First-principles data

With r2SCAN meta-GGA, we obtain for the (10-11) surface of Ba4Mn3ScO12 in R-3m (ending in Ba over O and, on the other side, ending in Sc over Ba) a mean surface energy of 1.09 J/m² and a mean tensile surface stress averaged over directions of 0.1 N/m.
With r2SCAN meta-GGA, we obtain for Ag4La5Zn(001) in P4/mmm (Ag-terminated, with La, Ag, La, Ag, La and Ag beneath and, on the other side, La-terminated, with Zn beneath) a mean surface energy of 0.99 J/m² and a mean tensile surface stress averaged over directions of 0.5 N/m.
With r2SCAN meta-GGA, we obtain for the (101) surface of W3P in I-42m (ending in 2 P over W and, on the other side, ending in W over W and W) a mean surface energy of 2.54 J/m² and a mean tensile surface stress averaged over directions of 2.8 N/m.
With r2SCAN meta-GGA, we obtain for the (130) surface of LaSi2P6 in Cmc21 (ending in P over P and 3 P and, on the other side, ending in 3 P over LaSiP2, LaSiP, P, 3 P, P, LaP, P, LaSiP, Si2P2, SiP, P, SiP, P, SiP3, SiP3, P, SiP, P, SiP, Si2P2, LaSiP, P, LaP, P, 3 P, P, LaSiP, LaSiP2, 3 P and P) a mean surface energy of 0.84 J/m² and a mean tensile surface stress averaged over directions of 0.6 N/m.
With r2SCAN meta-GGA, we obtain for InPtTb(0001) in P-62m (Tb3Pt-terminated, with Pt2In3 beneath and, on the other side, Pt2In3-terminated, with Tb3Pt beneath) a mean surface energy of 1.38 J/m² and a mean tensile surface stress averaged over directions of 1.1 N/m.
With r2SCAN meta-GGA, we obtain for GeRu2SiSr2(001) in P4mm (Sr-terminated, with Ge beneath and, on the other side, Sr-terminated, with Si beneath) a mean surface energy of 0.25 J/m² and a mean tensile surface stress averaged over directions of 0.6 N/m.
With r2SCAN meta-GGA, we obtain for Ag4Sc5Si6(011) in Immm (Ag-terminated, with Si beneath and, on the other side, Si-terminated, with Sc beneath) a mean surface energy of 1.20 J/m² and a mean tensile surface stress averaged over directions of 1.3 N/m.
With r2SCAN meta-GGA, we obtain for cesium dinitramide(010) in Pca21 (O-terminated, with N beneath and, on the other side, O-terminated, with O and O beneath) a mean surface energy of 0.10 J/m², a filled surface states above valence top of 0.21 eV and a mean tensile surface stress averaged over directions of 0.0 N/m.
Calculations on Ba2Lu2O5(110) in Ima2 (terminated by a half-occupied layer of Lu, with BaO beneath) with r2SCAN meta-GGA yield a mean surface energy of 1.06 J/m², an empty surface states below conduction bottom of 1.01 eV and a mean tensile surface stress averaged over directions of 0.3 N/m.
With r2SCAN meta-GGA, we obtain for CrGeV2(101) in P42/mmc (VCr-terminated, with 2 Ge beneath and, on the other side, terminated by 2 V, with VCr beneath) a mean surface energy of 2.59 J/m² and a mean tensile surface stress averaged over directions of 0.0 N/m.
With r2SCAN meta-GGA, we obtain for AlCuSSe(11-1) in Cc (Cu-terminated, with S beneath and, on the other side, Se-terminated, with Al, Se and Al beneath) a mean surface energy of 0.53 J/m² and a mean tensile surface stress averaged over directions of 0.0 N/m.
Calculations on Mo5Ta3(013) in Immm (Ta-terminated, with Ta and Mo beneath and, on the other side, Ta-terminated, with Mo beneath) with r2SCAN meta-GGA yield a mean surface energy of 3.53 J/m² and a mean tensile surface stress averaged over directions of 2.3 N/m.